{"formula": "HLuTe", "sg": "P-6m2, no. 187", "case": "(11-20) surface plane, film thickness 9.6 Å", "xc": "r²SCAN", "surface energy γ [J/m^2]": 0.79}
{"formula": "LaMgPdSi2", "sg": "I-4m2, no. 119", "case": "(1 0 0) surface plane, film thickness 10.4 Å", "xc": "r²SCAN+D3(BJ)-ATM+SOC", "remark": "doubtful: it includes the strain energy of another functional's geometry", "surface energy γ [J/m^2]": 1.62}
{"formula": "Cl2CuFK", "sg": "I4/mcm, no. 140", "case": "(1 0 0) surface plane, film thickness 13.9 Å", "xc": "PBEsol", "surface energy γ [J/m^2]": 0.23}
{"formula": "AlPt5", "sg": "P4/mmm, no. 123", "case": "(1 1 0) surface plane, film thickness 9.8 Å", "xc": "WC", "remark": "doubtful: it includes the strain energy of another functional's geometry", "surface energy γ [J/m^2]": 2.01}
{"formula": "Au2MgY", "sg": "P4/mmm, no. 123", "case": "(1 1 0) surface plane, film thickness 7.2 Å", "xc": "MS0", "surface energy γ [J/m^2]": 0.93}
{"formula": "BiLaY", "sg": "P4/nmm, no. 129", "case": "(1 0 0) surface plane, film thickness 4.6 Å", "xc": "HISS", "remark": "doubtful: it includes the strain energy of another functional's geometry", "surface energy γ [J/m^2]": 0.91}
{"formula": "KNO2", "sg": "P21/c, no. 14", "case": "(0 0 1) surface plane, film thickness 6.7 Å", "xc": "r²SCAN", "surface energy γ [J/m^2]": 0.14}
{"formula": "C5Ta2Ti4", "sg": "C2/m, no. 12", "case": "(1 1 0) surface plane, film thickness 13.3 Å", "xc": "AM05", "remark": "doubtful: it includes the strain energy of another functional's geometry", "surface energy γ [J/m^2]": 3.29}
{"formula": "PdNi5", "sg": "P-62m", "case": "(10-10) surface, 3.8 Å film", "xc": "HSE06", "remark": "doubtful: it includes the strain energy of another functional's geometry", "surface energy γ [J/m^2]": 1.64}
{"formula": "Co5Pd3", "sg": "R3m, no. 160", "case": "(11-20) surface plane, film thickness 3.9 Å", "xc": "r²SCAN", "surface energy γ [J/m^2]": 2.00}
{"formula": "Ga8Pt6Si", "sg": "R-3, no. 148", "case": "(0001) surface plane, film thickness 10.5 Å", "xc": "r²SCAN+SOC", "remark": "doubtful: it includes the strain energy of another functional's geometry", "surface energy γ [J/m^2]": 1.19}
{"formula": "Bi2F2OSr2Ti2", "sg": "I4/mmm, no. 139", "case": "(1 0 0) surface plane, film thickness 6.1 Å", "xc": "PET-OMat-S (machine-learned potential)", "surface energy γ [J/m^2]": 0.72}